DFT results

| crystal | symmetry | case | method | VBM depth below vacuum [eV] |
|---|---|---|---|---|
| LiOH | No. 129 | 2D sheet, 3L | PBEsol+D3(BJ) | 4.84 |